Simulation summary

CSi$_7$ [P3m1, #156] (under 1.5 GPa pressure) was studied in PBEsol, where its density of states within about 0.2 eV of the Fermi level equals 0.108 states/eV per atom.
Within r2SCAN, TiNbO4 [Cmmm] (+2.25% shear strain between [010] and [001]) is found to have a density of states within about 0.2 eV of the Fermi level of 0.584 states/eV per atom.
hafnium zirconium oxide (HfZr$_3$O$_8$) [P$\bar{4}$m2, #115] (biaxial ε$_∥$ = +1.5%, (001) plane) was studied in SCAN, where its calculated band gap equals 4.35 eV.
lanthanum thorium ruthenium boride (LaThRu$_6$B$_4$) [P6/mmm, #191] (biaxial ε$_∥$ = -1%, (10$\bar{1}$0) plane) was studied in PBEsol, where its calculated band gap equals 0.00 eV.
GeSb2S2Te2 [R3m] (+2% biaxial strain in the (0001) plane) was studied in rev-vdW-DF2, where its strain normal to the (0001) plane equals -2.164 %.
Within r2SCAN, Cr$_2$Na$_3$SbO$_6$ [C2/m, #12] is found to have a largest spin moment on one atom of 3.670 μB.
In$_5$NP$_2$As$_2$ [R3m, #160] was studied in r2SCAN, where its calculated band gap equals 0.00 eV.
InB$_5$N$_6$ [R32, #155] was studied in LDA (remark: doubtful: it includes the strain energy of another functional's geometry), where its energy of formation equals -0.97 eV/atom.